Simulation summary

| crystal | system | functional | remark | segregation energy referenced to the solute's lowest-energy site in bulk Cu (negative values favor segregation) [eV] |
|---|---|---|---|---|
| grain boundary diffusion of Pt along the Σ3(111)[1-10] symmetric tilt boundary of fcc Cu | - | RPBE | the same calculation in r2SCAN missed its lab check | 0.01 |
| Zn diffusion along the coincidence interface of Cu(001) with TiN(001) | 13:9 supercell match, relative rotation 33.7°, with the strain (1.5% and 1.5%) applied to TiN | PBEsol | the same calculation in r2SCAN missed its lab check; an idealized interface | -0.13 |
| interphase-boundary diffusion of Bi along coincidence-matched Cu(111)/N-terminated WC-prototype TaN(0001) | 4:3 supercell match, relative rotation 30°, with the strain (-0.6% and -0.6%) applied to TaN | r²SCAN | this method missed its lab check; an idealized interface | -0.11 |